Crystal & Case & Method & d$_{min}$(W–F) [Å] & W–O interatomic distance [Å] \\
\hline
gaseous WF6(thf)⁻ & doublet, in loosely held pieces, anion of: hexafluoro(tetrahydrofuran)tungsten & ωB97X-D3(BJ) & 1.884 & 5.454 \\